optB88-vdW gives orthorhombic La₂GaAl₄Si (No. 38) (remark: doubtful: it includes the strain energy of another functional's geometry) a heat of formation of -0.50 eV atom⁻¹.

r²SCAN gives CoNiSi (Pnma) a heat of formation of -0.39 eV atom⁻¹.

HSE06 gives monoclinic Ca₃Y₃P₃TeS₂ (No. 8) a heat of formation of -1.90 eV atom⁻¹.

PBEsol gives monoclinic SnO₂ (No. 12) a heat of formation of -1.69 eV atom⁻¹. Experimentally, SnO2 (tetragonal, P42/mnm) has a formation enthalpy of -580.7 kJ/mol (298 K).

r²SCAN predicts that monoclinic Cd₃Sn₂PbAs₃Sb₃ (No. 8) has a heat of formation of -0.09 eV atom⁻¹.

rSCAN gives trigonal TiAg₂F₈ (No. 164) (remark: doubtful: it includes the strain energy of another functional's geometry) a heat of formation of -2.29 eV atom⁻¹.

MACE-MPA-0 (machine-learned potential) gives BaNb2O6 (Pbam) a heat of formation of -2.94 eV atom⁻¹.

OFR2 gives TiMo2AlC2 (P63/mmc) (remark: doubtful: it includes the strain energy of another functional's geometry) a heat of formation of -0.56 eV atom⁻¹.

BLYP predicts that hexagonal HfWN₂ (No. 174) (remark: doubtful: it includes the strain energy of another functional's geometry) has a heat of formation of -1.13 eV atom⁻¹.

r²SCAN+D3(BJ) predicts that monoclinic Ti₄C₂O (No. 12) has a heat of formation of -1.47 eV atom⁻¹.

r²SCAN predicts that trigonal Ni₂Cu₇ (No. 162) has a heat of formation of 0.02 eV atom⁻¹.

rev-vdW-DF2 gives monoclinic Sn₃S₄Se₂ (No. 12) a heat of formation of -0.45 eV atom⁻¹.

r²SCAN gives monoclinic YLu₃S₄Te₂ (No. 5) a heat of formation of -2.11 eV atom⁻¹.

PBEsol predicts that monoclinic Al₅GaSi₆P₆ (No. 8) has a heat of formation of -0.32 eV atom⁻¹.

PBEsol gives rhombohedral ScMn₃Ni₆Cu₆ (No. 146) a heat of formation of -0.01 eV atom⁻¹.

LDA predicts that tetragonal ZrIr₄Sn₆ (No. 121) (remark: doubtful: it includes the strain energy of another functional's geometry) has a heat of formation of -0.21 eV atom⁻¹.

r²SCAN+D3(BJ) predicts that tetragonal YPdBC (No. 129) has a heat of formation of -0.67 eV atom⁻¹.

MACE-MPA-0 (machine-learned potential) gives cubic Mn₄CoCu₇Al₄ (No. 215) a heat of formation of -0.17 eV atom⁻¹.

OFR2 predicts that Hf8Ni6CuAu (Cm) (remark: doubtful: it includes the strain energy of another functional's geometry) has a heat of formation of -0.46 eV atom⁻¹.

PET-MAD-S 1.6 (machine-learned potential) gives tetragonal Cs₂SnCl₄Br₂ (No. 139) a heat of formation of -1.73 eV atom⁻¹.

r²SCAN+SOC gives tetragonal Hf₅CuZn₄ (No. 123) (remark: doubtful: it includes the strain energy of another functional's geometry) a heat of formation of -0.20 eV atom⁻¹.

PBEsol+D3(BJ) predicts that monoclinic Be₈Se₅O₃ (No. 8) has a heat of formation of -1.25 eV atom⁻¹.

HSE06 gives orthorhombic Y₄Ni₃Ga (No. 25) (remark: doubtful: it includes the strain energy of another functional's geometry) a heat of formation of -0.47 eV atom⁻¹.

LDA predicts that hexagonal TiNi₂ (No. 194) (remark: doubtful: it includes the strain energy of another functional's geometry) has a heat of formation of -0.37 eV atom⁻¹.